First-principles data

With HSE06, we obtain for Cd3 Cs2 Mg1 P4 Rb2 (Fmm2) (remark: doubtful: it includes the strain energy of another functional's geometry) an energy of mixing ΔE_mix (reference states: CsRbMg2P2 and CsRbCd2P2, both in space group P4mm) of -3.575 meV/atom.